Simulation summary

Q: What does r2SCAN give for ZrIr3 [P63/mmc]?
A: The mean imaginary dielectric constant ε₂ due to interband transitions at wavelengths of 800 to 2500 nm is 39.

Task: estimate the r2SCAN result for Sn4Zn3AgCa2 [P-4m2].
Answer: partial DOS of Ca 3d states at EF per eV and Ca atom 0.23, partial DOS of Ag 4d states at EF per eV and Ag atom 0.067, partial DOS of Zn 3d states at EF per eV and Zn atom 0.009, partial DOS of Sn 5s states at EF per eV and Sn atom 0.048 and partial DOS of Sn 5p states at EF per eV and Sn atom 0.36

Task: estimate the r2SCAN result for Ga3Pt4Ba2Sb [P-4m2].
Answer: absorption cross section per particle volume (C_abs/V) for a small sphere immersed in water, 400 to 700 nm 26 μm²/μm³ and absorption cross section per particle volume (C_abs/V) for a small sphere immersed in water, 700 to 1350 nm 4.8 μm²/μm³

Q: What does r2SCAN give for Pt4NiLa2Sb3 [P-4m2]?
A: The absolute value of the nuclear quadrupole coupling constant of nickel is 11.2 MHz and the Ni NQR frequency ν_NQR (highest line) is 5.66 MHz.

Task: estimate the r2SCAN result for Al7Pt4La3 [C2/m].
Answer: Fermi-level density of states 0.48 per eV per atom

Task: estimate the r2SCAN result for GaCo2Sc [P4/mmm].
Answer: principal component of the electric field gradient at the scandium site 0.82 ×10²¹ V/m², Sc quadrupolar asymmetry parameter ηQ 0.00, absolute value of the nuclear quadrupole coupling constant of scandium 4.35 MHz, Sc NQR frequency ν_NQR (highest line) 0.932 MHz, principal component of the electric field gradient at the cobalt site 2.16 ×10²¹ V/m² and Co quadrupolar asymmetry parameter ηQ 0.37

Task: estimate the r2SCAN result for Al2Tc2LaB [P4/mmm].
Answer: reflectivity for light of wavelength 450 nm 37 %, reflectivity for light of wavelength 550 nm 42 %, reflectivity for light of wavelength 633 nm 54 % and reflectivity for light of wavelength 650 nm 54 %

Q: What does r2SCAN give for Mg5Rh2Pt [Pbam]?
A: The plasma frequency ωp is 3.68 eV, the rms band velocity at the Fermi level is 4.35 ×10⁵ m/s, the ρ0λ product is 18.3 ×10⁻¹⁶ Ω m², the minimum plasma energy ħω_p is 3.34 eV, the maximum plasma frequency is 3.91 eV and the ρλ product along the best axis is 16.5 ×10⁻¹⁶ Ω m².

Task: estimate the r2SCAN+U result for MgCeNaCl6 [P-31c].
Answer: ΔHf -2.35 eV atom⁻¹

Task: estimate the HSE06 result for TbPaSe4 [C2/m] (remark: 4f levels left out).
Answer: computed band gap Eg 1.87 eV

Q: What does r2SCAN give for RuLaPN [P4/nmm]?
A: The colour parameter L* is 65, the a* (CIELAB colour) is -2, the CIE 1976 b* coordinate is 0.00 and the CIELAB chroma is 2.

Q: What does r2SCAN give for Co4PdPt5 [P4/mmm]?
A: The real dielectric function ε1(633 nm) is -12 and the imaginary permittivity ε″ at 633 nm is 27.

Task: estimate the r2SCAN result for Y4NiPd3 [Pmm2].
Answer: minimum Ni–Pd interatomic distance 2.78 angstrom, distance between nearest palladium atoms 2.86 angstrom, minimum Y–Ni interatomic distance 2.86 angstrom and minimum Y–Pd interatomic distance 2.89 angstrom

Task: estimate the r2SCAN+rVV10 result for Bi4Sc2Sr3 [C2/m].
Answer: second-order elastic constant C11 45.9 GPa, second-order elastic constant C12 24.9 GPa, second-order elastic constant C13 13.8 GPa, second-order elastic constant C22 58.1 GPa, second-order elastic constant C23 17.8 GPa and second-order elastic constant C33 43.3 GPa

Task: estimate the r2SCAN result for La5Cu6 [Cmmm].
Answer: worst-axis resistivity scaling figure of merit ρ0 × λ 30.4 ×10⁻¹⁶ Ω m² and spin polarization of the current -12 %

Q: What does r2SCAN+rVV10 give for AgK2Sb [Cmcm]?
A: The bulk modulus is 21 GPa.